Calculated properties

CdI2, sheet, two layers, parallel, I over a deeper I | PBE+D3(BJ) | ionization potential: 6.25 eV
CdBr2 (cadmium bromide), ultrathin sheet, two layers, turned 180°, Br over Br | HSE06 | ionization potential: 8.04 eV
PtSe2 (platinum diselenide), ultrathin sheet, two layers, parallel, Se over Se | PW91 | ionization potential: 5.35 eV
GeBi2Te4, ultrathin sheet, two layers, parallel, Te over Te | LDA (remark: doubtful: the smearing may have much effect on the result) | ionization potential: 4.39 eV
BiSbSeTe2, ultrathin sheet, two layers, turned 180°, Te over Sb | LDA (remark: doubtful) | ionization potential: 5.26 eV
MoTe2 (molybdenum ditelluride), ultrathin sheet | PBE+D3(BJ) | ionization potential: 4.83 eV
GeBrI, sheet | rev-vdW-DF2 (remark: doubtful) | ionization potential: 6.60 eV
Ge2Sb2S5, ultrathin sheet | r2SCAN+rVV10 | ionization potential: 5.52 eV
AsSbSe2Te, sheet, two layers, turned 180°, Se over As | r²SCAN (remark: doubtful) | ionization potential: 5.41 eV
MoSTe, ultrathin sheet, two layers, parallel, S over Mo | HSE06 (remark: doubtful) | ionization potential: 3.61 eV
Bi2Se2Te, sheet, two layers, parallel, Se over Se | r²SCAN | ionization potential: 5.98 eV
GeSb2Te4 (GST124), ultrathin sheet | HSE06 (remark: doubtful) | ionization potential: 4.79 eV
SnSiCS, ultrathin sheet, two layers, turned 180°, Sn over Sn | PBEsol (remark: doubtful) | ionization potential: 3.83 eV
ZrSSe, ultrathin sheet, two layers, turned 180°, Se over S | LDA (remark: doubtful) | ionization potential: 5.74 eV
PtSSe, ultrathin sheet, two layers, turned 180°, Se over Pt | PBE (remark: doubtful) | ionization potential: 6.05 eV
InS, sheet, two layers, turned 180°, S over a hollow | HSE06 | ionization potential: 6.55 eV
MoSeTe, ultrathin sheet, two layers, turned 180°, Se over Mo | PBEsol (remark: doubtful) | ionization potential: 4.27 eV
WO2 (tungsten dioxide), ultrathin sheet, two layers, turned 180°, O over a hollow | rev-vdW-DF2 | ionization potential: 6.46 eV
SnS2, sheet, two layers, parallel, S over Sn | PBE+D3(BJ) | ionization potential: 6.74 eV
InGaSeTe, ultrathin sheet, two layers, parallel, Se over Te | LDA (remark: doubtful) | ionization potential: 4.69 eV
MoSSe, ultrathin sheet | r²SCAN (remark: doubtful) | ionization potential: 6.22 eV
Bi2Te2S, ultrathin sheet, two layers, turned 180°, Te over Te | r2SCAN+D3(BJ) | ionization potential: 5.51 eV
SnO2 (tin dioxide), ultrathin sheet, two layers, parallel, O over O | PBE+D3(BJ) | ionization potential: 8.25 eV
SnSb2Se2Te2, ultrathin sheet, two layers, turned 180°, Te over Se | HSE06@PBE (remark: doubtful) | ionization potential: 4.98 eV
WTe2 (tungsten ditelluride), ultrathin sheet, two layers, turned 180°, Te over W | HSE06 | ionization potential: 4.96 eV
MoS2 (molybdenum disulfide), ultrathin sheet, two layers, turned 180°, S over S | LDA | ionization potential: 5.72 eV
SnBiSbTe4, ultrathin sheet, two layers, turned 180°, Te over a deeper Te | rev-vdW-DF2 | ionization potential: 5.01 eV
Bi2Te3 (bismuth telluride), ultrathin sheet, two layers, turned 180°, Te over Te | HSE06 | ionization potential: 5.43 eV
BiInSeTe2, sheet, two layers, parallel, Te over Se | PBE+D3(BJ) (remark: doubtful) | ionization potential: 5.44 eV
SnSe2 (tin diselenide), ultrathin sheet, two layers, parallel, Se over Se | PBE+D3(BJ) | ionization potential: 5.92 eV
ScBiSe2Te, ultrathin sheet, two layers, parallel, Te over Se | LDA (remark: doubtful) | ionization potential: 4.22 eV
CdF2 (cadmium fluoride), ultrathin sheet, two layers, parallel, F over a deeper F | PBE+D3(BJ) | ionization potential: 8.83 eV